{"formula": "a-InGaZnO4 (cooling rate 270 K/ps)", "case": "In atom (bonded to 5 O; 3.71 Å from the defect) at interstitial H (charge +1; as a hydroxyl; nearest metals Ga at 2.5 Å, In at 2.7 Å, Zn at 3.0 Å, In at 3.2 Å and Ga at 3.6 Å)", "xc": "HSE06 on r2SCAN geometries", "remark": "such values missed their lab check, which had only other elements; a learned potential made the glass", "¹¹⁵In C_Q [MHz]": -178}